single Cu atom adsorbed on a pseudomorphic Ag bilayer on Mo(110) | DFT (PBEsol) (remark: the same calculation in r2SCAN+rVV10 missed its lab check on metal adatoms; the added element's arrangement is assumed) | adsorption energy relative to the free atom (negative = bound): -3.031 eV